r²SCAN+U predicts that trigonal MnOsF7 in P3m1 has a maximum local moment m_max of 4.19 μ_B, a saturation magnetic polarisation Js of 0.16 T and an energy of the lowest non-ferromagnetic order relative to the ferromagnetic state of -41 meV per magnetic atom.
r2SCAN meta-GGA gives hexagonal Cs2CaNiCl6 in P-6m2 a maximum local moment m_max of 1.61 μ_B, a saturation magnetic polarisation Js of 0.00 T and an energy of the lowest non-ferromagnetic order relative to the ferromagnetic state of -1 meV per magnetic atom.